First-principles data

r²SCAN run on AuIrNi (P4/nmm, No. 129) finished: electric field gradient Vzz at Ir = 0.90 ×10²¹ V/m², ηQ(Ir) = 0.00
r²SCAN run on Ga3PtRh2 (P-3m1, No. 164) finished: electric field gradient Vzz at Pt = 1.12 ×10²¹ V/m², ηQ(Pt) = 0.00
r²SCAN run on Au2ScLa2 (P4/mbm, No. 127) finished: electric field gradient Vzz at Au = 34.2 ×10²¹ V/m², ηQ(Au) = 0.90, unsigned quadrupole coupling constant (QCC) of Au = 452 MHz, maximum gold nuclear quadrupole resonance (NQR) frequency = 255 MHz
r²SCAN run on Pt6HfMg (P4/mmm, No. 123) finished: electric field gradient Vzz at Hf = -2.13 ×10²¹ V/m²
r2SCAN+rVV10 run on Au2PdF8 (C2/m, No. 12) finished: electric field gradient Vzz at Au = 24.9 ×10²¹ V/m², ηQ(Au) = 1, unsigned quadrupole coupling constant (QCC) of Au = 330 MHz, maximum gold nuclear quadrupole resonance (NQR) frequency = 190 MHz
r2SCAN+rVV10 run on C16H6AuCuF10N2 (P1, No. 1) finished: electric field gradient Vzz at Au = -92.0 ×10²¹ V/m², ηQ(Au) = 0.06
r2SCAN+rVV10 run on ReHgNaO4 (Cmcm, No. 63) finished: electric field gradient Vzz at Hg = -3.29 ×10²¹ V/m², ηQ(Hg) = 0.01
r²SCAN run on Ir4Ca3Ge13 (Pm-3n, No. 223) finished: electric field gradient Vzz at Ir = 8.86 ×10²¹ V/m², ηQ(Ir) = 0.00
r²SCAN run on TlAu3Na2As2 (R-3m, No. 166) finished: electric field gradient Vzz at As = 0.22 ×10²¹ V/m², unsigned quadrupole coupling constant (QCC) of As = 1.64 MHz, maximum arsenic nuclear quadrupole resonance (NQR) frequency = 0.818 MHz
r²SCAN run on Au2CuMg8 (Immm, No. 71) finished: electric field gradient Vzz at Au = -2.82 ×10²¹ V/m², ηQ(Au) = 0.15
r²SCAN run on IrRuF6 (P312, No. 149) finished: electric field gradient Vzz at Ir = -1.09 ×10²¹ V/m², ηQ(Ir) = 0.00
r²SCAN run on OsY3O7 (C2221, No. 20) finished: electric field gradient Vzz at Os = 21.9 ×10²¹ V/m², ηQ(Os) = 0.52, unsigned quadrupole coupling constant (QCC) of Os = 455 MHz, maximum osmium nuclear quadrupole resonance (NQR) frequency = 237 MHz
r²SCAN run on Ir6Y2B (Fm-3m, No. 225) finished: electric field gradient Vzz at Ir = -9.67 ×10²¹ V/m², ηQ(Ir) = 0.00, unsigned quadrupole coupling constant (QCC) of Ir = 191 MHz, maximum iridium nuclear quadrupole resonance (NQR) frequency = 95.4 MHz
r2SCAN+rVV10 run on AuTlCl5 (P-1, No. 2) finished: electric field gradient Vzz at Au = 5.13 ×10²¹ V/m², ηQ(Au) = 0.30, unsigned quadrupole coupling constant (QCC) of Au = 67.9 MHz, maximum gold nuclear quadrupole resonance (NQR) frequency = 34.4 MHz
r²SCAN run on Eu2Pt2In (C2/c) finished: electric field gradient Vzz at Pt = 28.3 ×10²¹ V/m², ηQ(Pt) = 0.66
r²SCAN run on OsCaRaO6 (P312, No. 149) finished: electric field gradient Vzz at Os = -2.50 ×10²¹ V/m², ηQ(Os) = 0.00, unsigned quadrupole coupling constant (QCC) of Os = 51.9 MHz, maximum osmium nuclear quadrupole resonance (NQR) frequency = 26.0 MHz